First-principles data

[r2SCAN meta-GGA] C (#227), external pressure of 6 GPa: conduction-band effective mass = 0.38 m₀; vs lab value: C (diamond, Fd-3m) at ambient pressure: electron mass = 0.386 m_e (single crystal, conductivity, time-resolved cyclotron resonance)
[DFT-LDA] Hf-Ir-Ag-Sn compound Hf2IrAgSn2 (#160), uniaxial [1-100] strain of +0.8% (remark: doubtful): conduction-band effective mass = 0.43 m₀
[optB88-vdW] Sn2Pb4P2O13 (#44): conduction-band effective mass = 0.27 m₀
[r2SCAN meta-GGA] tungsten molybdenum oxide (W3MoO12) (#107) (remark: doubtful): conduction-band effective mass = 0.27 m₀
[DFT (PBEsol)] Mg3HgF8 (Pmmm): conduction-band effective mass = 0.70 m₀
[DFT (PBEsol)] Sr2MgWO6 (I4/m), at 20 GPa (remark: doubtful): conduction-band effective mass = 1.05 m₀
[DFT-LDA] indium gallium selenide (InGa3Se4) (#156): conduction-band effective mass = 0.08 m₀
[DFT (PBE)] cubic ZrBaO3: conduction-band effective mass = 0.50 m₀
[DFT (PBE)] monoclinic ZrO2: conduction-band effective mass = 1.68 m₀
[r2SCAN meta-GGA] Mg3CdS2Te2 (#35): conduction-band effective mass = 0.24 m₀
[DFT (PBE)] W2MoO9 (Cmmm) (remark: doubtful: the gap is so narrow that the bands may be inverted): conduction-band effective mass = 0.24 m₀
[DFT (PBE)] SnGe3Si2N8 (#6), uniaxial strain ∥ [100]: +1.5%, transverse dimensions constant: conduction-band effective mass = 0.28 m₀